{"formula": "H interstitial in amorphous In-Ga-Zn-O (In:Ga:Zn = 1:3:2)", "case": "charge state +1, OH group bound to Ga (1.87 Å) and In (2.20 Å) through O, H···O distance to the next O 2.15 Å", "xc": "DFT (r2SCAN)", "remark": "a learned potential made the glass; this method's wavenumbers just missed their lab check", "harmonic O-H stretch wavenumber [cm-1]": 3565, "O-H bond length [Å]": 0.975, "Bader charge of H [e]": 0.61}
{"formula": "H interstitial in amorphous In-Ga-Zn-O (In:Ga:Zn = 2:1:1)", "case": "charge state -1, H forms a hydroxyl on an O with three In neighbours (2.13, 2.13, 2.53 Å), nearest other O 1.66 Å from H", "xc": "DFT (r2SCAN)", "remark": "a learned potential made the glass; this method's wavenumbers just missed their lab check", "harmonic O-H stretch wavenumber [cm-1]": 2949, "O-H bond length [Å]": 1.005, "Bader charge of H [e]": 0.62}
{"formula": "H interstitial in amorphous In-Ga-Zn-O (In:Ga:Zn = 2:2:1)", "case": "defect charge -1, OH group bound through O to two Zn (1.91, 2.46 Å) and one Ga (1.98 Å), next-nearest O at 1.62 Å from H", "xc": "DFT (r2SCAN)", "remark": "a learned potential made the glass; this method's wavenumbers just missed their lab check", "harmonic O-H stretch wavenumber [cm-1]": 3054, "O-H bond length [Å]": 0.995, "Bader charge of H [e]": 0.61}
{"formula": "H interstitial in amorphous In-Ga-Zn-O (In:Ga:Zn = 4:2:3)", "case": "charge state -1, OH group bound to Ga (1.84 Å) and Zn (1.93 Å) through O, H···O distance to the next O 1.45 Å", "xc": "DFT (r2SCAN)", "remark": "a learned potential made the glass; this method's wavenumbers just missed their lab check", "harmonic O-H stretch wavenumber [cm-1]": 2311, "O-H bond length [Å]": 1.039, "Bader charge of H [e]": 0.62}